1. C54 TiSi2 [Fddd], Lu substituting for Ti, 1 in 12: DFT-r2SCAN lattice constant a 4.813 Å, lattice constant b 8.280 Å, lattice constant c 8.596 Å, mean distance from the doped site to its 10 nearest neighbours 2.763 Å, change in volume per atom 2.255 %